DFT results

| compound | case | functional | remark | result |
|---|---|---|---|---|
| H_i close to the Si(001)–HfO₂ boundary | 0.9 Å into the Si from interface 1, the upper (001) face of Si against HfO2, bonded to 1 O at charge +1, bonded to 1 Si at charge -1 | HISS | one site in one model; its depth differs with its charge; the same calculation in HSE06 missed its lab check | U_eff = E(q+1) + E(q−1) − 2E(q) at q = 0 -1.86 eV |
| +2 charge state of a peroxide created by self-trapping of holes in a-In-Zn-O (In-to-Zn ratio of 1 to 2) | on atoms within a few Å of an O site at the top of the valence band, originally bonded to Zn at 1.99 Å, In at 2.12 Å, In at 2.41 Å, Zn at 2.49 Å | DFT-HSE06 | a learned potential made the glass; not checked against measurements, and a related check on crystals missed; a single hole may be bound too weakly; one site in one model; includes a lasting rearrangement of the glass; a lower form of another sort isn't counted | effective electron correlation energy (U) -0.92 eV |
| nitrogen substituting for oxygen in amorphous InGaZnO₄ | 3-fold O site, pre-defect distances 1.89/1.89 Å to Ga and 2.20 Å to In | DD-PBE0 | a learned potential made the glass; not checked against measurements, and a related check on crystals missed; a single hole may be bound too weakly; one site in one model | effective electron correlation energy (U) 0.18 eV |
| O interstitial in an amorphous Ga-Zn mixed oxide (Ga:Zn = 5:1 by moles of metal) | at a site where it rests at charge 0 as a peroxide ion, with O bonded to Ga at 1.84 Å, and O bonded to Ga at 1.87 Å, Ga at 1.93 Å | DD-PBE0 | a learned potential made the glass; not checked against measurements, and a related check on crystals missed; a single hole may be bound too weakly; one site in one model; a lower form of another sort isn't counted | effective electron correlation energy (U) -0.74 eV |
| missing O atom near the interface of Al₂O₃ with 4H-SiC(0001) | amorphous Al₂O₃ on 4H-SiC(0001) (Si face), interface no. 1, 5.4 Å from the interface into the Al₂O₃, site with 3 Al nearest neighbours | DFT-r2SCAN | one site in one model; includes a wider rearrangement of the stack; a lower structure may be missing; the same calculation in HSE06 missed its lab check | U_eff = E(q+1) + E(q−1) − 2E(q) at q = +1 -0.60 eV |
| O vacancy near the interface of HfO₂ on SiO₂ on Si(001) | in amorphous HfO₂, 1.1 Å from the first SiO₂/HfO₂ interface (interface 2), site coordinated by 3 Hf | HISS | one site in one model; not converged with the cell's size; a lower structure may be missing; the same calculation in HSE06 missed its lab check | U_eff = E(q+1) + E(q−1) − 2E(q) at q = +1 -0.02 eV |
| interstitial O in amorphous In-Ga-Zn oxide (In:Ga:Zn = 3:2:1) | at a site where it rests at charge 0 as a peroxide ion, with O bonded to In at 2.13 Å, and O bonded to In at 2.26 Å, In at 2.36 Å, In at 2.37 Å | HISS | a learned potential made the glass; not checked against measurements, and a related check on crystals missed; a single hole may be bound too weakly; one site in one model | effective electron correlation energy (U) -1.80 eV |
| Si vacancy near the interface of SiO2 on 4H-SiC(11-20) | 4-fold C-coordinated site in 4H-SiC, 6.8 Å away from interface 2 | TASK | one site in one model; the defect moves or rebonds away from this site; the same calculation in HSE06 missed its lab check | U_eff = E(q+1) + E(q−1) − 2E(q) at q = +1 0.77 eV; U_eff = E(q+1) + E(q−1) − 2E(q) at q = 0 -0.90 eV; U_eff = E(q+1) + E(q−1) − 2E(q) at q = -1 1.05 eV |